Simulation summary

PBE0-D3(BJ) on r²SCAN+rVV10 geometries gives the reaction Si-O + NH3 → Si-NH2 + H-O of one molecule with one Si-O bond in amorphous phase of La₂Si₂O₇ (at one 1.64 Å bond picked for a low product, with the attacked Si bonded to 4 O, and the leaving O to 1 Si and 2 La at angles of 86° and 165° to the bond) (remark: a learned potential made the glass) a theoretical Eg(Γ) before the molecule arrives of 6.68 eV, a theoretical reactant-state energy gap of the cell at the Gamma point (molecule alongside) of 6.82 eV, a theoretical supercell bandgap at the Γ point in the transition state of 6.45 eV and a theoretical Eg (supercell, Γ, product state) of 6.72 eV.

PBE0-D3(BJ) on r²SCAN+rVV10 geometries predicts that the reaction Zn-O + NH3 → Zn-NH2 + H-O of one molecule with one Zn-O bond in amorphous phase of InGaZnO₄ (at one 1.97 Å bond picked as typical, with the attacked Zn bonded to 5 O, and the leaving O to 1 Zn and 3 In at angles of 92°, 115° and 139° to the bond) (remark: a learned potential made the glass; the attacked bond doesn't fully break) has a theoretical supercell bandgap at the Γ point in the transition state of 3.04 eV and a theoretical Eg (supercell, Γ, product state) of 3.00 eV.

PBE0-D3(BJ) on r²SCAN+rVV10 geometries predicts that the reaction Si-O + CH3OH → Si-OCH3 + H-O of one molecule with one Si-O bond in a-SiO₂ with OH:Si = 1:6 (Si₃₆O₇₅H₆ cell) (at one 1.61 Å bond picked for a low product, with the attacked Si bonded to 4 O, and the leaving O to 2 Si at an angle of 141° to the bond) (remark: the glass is a bond-switching model) has a theoretical Eg(Γ) before the molecule arrives of 8.18 eV, a theoretical reactant-state energy gap of the cell at the Gamma point (molecule alongside) of 7.81 eV, a theoretical supercell bandgap at the Γ point in the transition state of 7.94 eV and a theoretical Eg (supercell, Γ, product state) of 7.54 eV.

PBE0-D3(BJ) on r²SCAN+rVV10 geometries gives the reaction La-O + NH3 → La-NH2 + H-O of one molecule with one La-O bond in amorphous phase of La₂Hf₂O₇ (at one 2.55 Å bond picked as typical, with the attacked La bonded to 8 O, and the leaving O to 1 Hf and 3 La at angles of 101°, 111° and 115° to the bond) (remark: a learned potential made the glass) a theoretical Eg(Γ) before the molecule arrives of 5.87 eV and a theoretical reactant-state energy gap of the cell at the Gamma point (molecule alongside) of 5.86 eV.

r²SCAN+rVV10 gives the reaction Ta-N + HBr → Ta-Br + H-N of one molecule with one Ta-N bond in amorphous phase of Ta₃N₅ (at one 1.93 Å bond picked for a low transition state, with the attacked Ta bonded to 6 N, and the leaving N to 2 Ta at an angle of 145° to the bond) (remark: a learned potential made the glass) a theoretical Eg(Γ) before the molecule arrives of 1.72 eV.

PBE0-D3(BJ) on r²SCAN+rVV10 geometries gives the reaction Zn-O + H2 → Zn-H + H-O of one molecule with one Zn-O bond in amorphous phase of ZnSnO₃ (at one 2.06 Å bond picked as typical, with the attacked Zn bonded to 5 O, and the leaving O to 2 Sn and 2 Zn at angles of 104°, 109° and 110° to the bond) (remark: a learned potential made the glass) a theoretical Eg(Γ) before the molecule arrives of 3.16 eV and a theoretical reactant-state energy gap of the cell at the Gamma point (molecule alongside) of 3.19 eV.

PBE0-D3(BJ) on r²SCAN+rVV10 geometries predicts that the reaction Si-O + CH3OH → Si-OCH3 + H-O of one molecule with one Si-O bond in amorphous phase of Si₂N₂O (at one 1.61 Å bond picked as typical, with the attacked Si bonded to 3 O and 1 N, and the leaving O to 2 Si at an angle of 114° to the bond) (remark: a learned potential made the glass; the attacked bond doesn't fully break) has a theoretical supercell bandgap at the Γ point in the transition state of 5.10 eV and a theoretical Eg (supercell, Γ, product state) of 5.13 eV.

PBE0-D3(BJ) on r²SCAN+rVV10 geometries predicts that the reaction Si-Si + CH3OH → Si-OCH3 + H-Si of one molecule with one Si-Si bond in hydrogenated amorphous Si network (H₁₂Si₁₀₈) in which 10% of the atoms are H (at one 2.47 Å bond picked for a low transition state, with the attacked Si bonded to 4 Si, and the leaving Si to 4 Si at angles of 102°, 104° and 135° to the bond) (remark: a learned potential made the glass; the highest of 3 saddles) has a theoretical supercell bandgap at the Γ point in the transition state of 2.00 eV.

r²SCAN+rVV10 gives the reaction La-O + HBr → La-Br + H-O of one molecule with one La-O bond in amorphous phase of La₂O₃ (at one 2.46 Å bond picked as typical, with the attacked La bonded to 7 O, and the leaving O to 4 La at angles of 104°, 106° and 135° to the bond) (remark: a learned potential made the glass; the molecule falls apart with no barrier; the attacked bond doesn't fully break) a theoretical Eg (supercell, Γ, product state) of 3.91 eV.

r²SCAN+rVV10 gives the reaction Sn-O + NH3 → Sn-NH2 + H-O of one molecule with one Sn-O bond in amorphous phase of SnO₂ (at one 2.05 Å bond picked for a low transition state, with the attacked Sn bonded to 5 O, and the leaving O to 3 Sn at angles of 106° and 126° to the bond) (remark: a learned potential made the glass) a theoretical Eg(Γ) before the molecule arrives of 1.26 eV and a theoretical reactant-state energy gap of the cell at the Gamma point (molecule alongside) of 1.37 eV.

PBE0-D3(BJ) on r²SCAN+rVV10 geometries gives the reaction P-O + H2S → P-SH + H-O of one molecule with one P-O bond in Si₂₈B₆P₄O₇₅ model of BPSG with three B and two P for every 14 Si (at one 1.57 Å bond picked as typical, with the attacked P bonded to 4 O, and the leaving O to 1 P and 1 Si at an angle of 123° to the bond) (remark: the glass is a bond-switching model) a theoretical Eg(Γ) before the molecule arrives of 7.81 eV, a theoretical reactant-state energy gap of the cell at the Gamma point (molecule alongside) of 5.96 eV, a theoretical supercell bandgap at the Γ point in the transition state of 6.51 eV and a theoretical Eg (supercell, Γ, product state) of 6.68 eV.

PBE0-D3(BJ) on r²SCAN+rVV10 geometries predicts that the reaction B-N + CH3OH → B-OCH3 + H-N of one molecule with one B-N bond in a-SiBCN (8 at.% H, Si₂₈B₂₄N₅₄C₈H₁₀ supercell) (at one 1.44 Å bond picked as typical, with the attacked B bonded to 2 N and 1 C, and the leaving N to 2 B and 1 Si at angles of 117° and 121° to the bond) (remark: the glass is a bond-switching model; this glass's gap and easiest reactions may be those of defects; the attacked bond doesn't fully break) has a theoretical supercell bandgap at the Γ point in the transition state of 4.47 eV and a theoretical Eg (supercell, Γ, product state) of 4.10 eV.